According to MACE-MPA-0 (machine-learned potential), ordered ZrIrSi0.75Ge0.25 (Pm, no. 6) (-4.5% [100] uniaxial strain) has a volume of 16.3 Å³ per atom.

According to rev-vdW-DF2, triclinic niobium trisulphide ((001) biaxial strain, ε = -0.8%) has an energy relative to the unstrained cell of 1.482 meV/atom and a mean in-plane stress, positive in tension of -1.373 GPa.

At the DFT-PBEsol level, Ni4Ir3Hf2 (C2/m, no. 12) shows a mean distance from the Ir site to its 8 nearest neighbours of 2.525 Å.

According to PET-MAD-S 1.6 (machine-learned potential), Hg5ZnSe5Te (P3) has an energy of formation of -0.33 eV per atom.

At the PET-OMAD-S+D3(BJ) (machine-learned potential) level, C5H4N2O2 (P21/m) (at 2 GPa) (remark: without LO-TO splitting) shows a top optical phonon of 3193 cm⁻¹.

At the r2SCAN+D3(BJ) level, C9H8INO2S (P-1) (at 1.5 GPa) shows a lowest optical phonon at the zone centre (negative if imaginary) of 44.93 cm⁻¹.

According to DFT-r2SCAN, Fe5CoNi (R3m) (+1.5% biaxial strain in the (10-10) plane) has a net moment of 2.23 μB per atom.

At the CAM-B3LYP level, KPH (P1, no. 1) shows a calculated band gap of 5.53 eV.